Computed values

According to r²SCAN with hybrid band edges, amorphous Ti0.7La0.3O1.59N0.18 on Si (remark: a learned potential made the glass; this method failed its lab check) has an electron barrier of 0.541 eV and a hole barrier of 2.58 eV. According to r²SCAN+rVV10 with HSE06 band edges, R32 Ni3Se2(10-11) on a F-43m InAs(110) substrate (remark: this method failed a lab check: a barrier's change between two metals on one substrate) has an electron barrier of -0.34 eV and a hole barrier of 0.63 eV. At the r²SCAN with HSE06 band edges level, Nb2AlC on GaAs(110) (remark: this method failed its lab check) shows an electron barrier of 0.28 eV and a hole barrier of 0.94 eV. At the r²SCAN+rVV10 with HSE06 band edges level, Ru(0001) on Y2Si2O7(111) (thortveitite structure) shows an electron barrier of 2.38 eV. According to r²SCAN+rVV10 with HSE06 band edges, I41md NbP(001) on I4/mmm K2HgO2(001) (remark: this method failed a lab check: a barrier's change between two metals on one substrate) has an electron barrier of 2.31 eV and a hole barrier of 0.98 eV. According to r2SCAN, La in place of Ti at the interface of TiSi(111) on Si(001) (1.12×10¹⁴ per cm²) (remark: an idealized interface; this method failed its lab check) has an electron barrier of 0.36 eV and a hole barrier of 0.42 eV. According to r²SCAN+rVV10 with HSE06 band edges, I4/mcm TiSb2(112) on an I4/mcm KInTe2(211) substrate (remark: this method failed a lab check: a barrier's change between two metals on one substrate) has an electron barrier of 0.43 eV and a hole barrier of 1.18 eV. At the r²SCAN with HSE06 band edges level, Ta5Si3 on Si(100), with H segregation (remark: this method failed its lab check) shows an electron barrier of 0.48 eV and a hole barrier of 0.64 eV. At the r²SCAN+rVV10 with HSE06 band edges level, monolayer SnSe on Au(110) (remark: this method failed a lab check: a barrier's change between two contacts, against spectra) shows an electron barrier of 0.776 eV and a hole barrier of 0.769 eV. At the r²SCAN with hybrid band edges level, an a-TmO1.29N0.14/Ge stack (remark: a learned potential made the glass; this method failed its lab check; 4f levels left out) shows an electron barrier of 2.286 eV and a hole barrier of 1.475 eV. According to r²SCAN with HSE06 band edges, Hf3Si2 on diamond(100) (remark: this method failed its lab check) has an electron barrier of 3.69 eV and a hole barrier of 1.61 eV. At the HSE06 level, H as an interstitial at the interface of Ti3SiC2(0001) on 4H-SiC(0001) (3.05×10¹⁴ per cm²) (remark: a nearly equal site gives another shift; the cell has a built-in field; an idealized interface; the same calculation in r2SCAN failed its lab check on Si and Ge) shows an electron barrier of 0.88 eV and a hole barrier of 2.25 eV.